{"compound": "Pb2FeTaO6", "space_group": "Fm-3m", "method": "DFT (PBE)", "remark": "not the ground state; doubtful: it includes the strain energy of another functional's geometry", "E_form [eV atom⁻¹]": -1.70}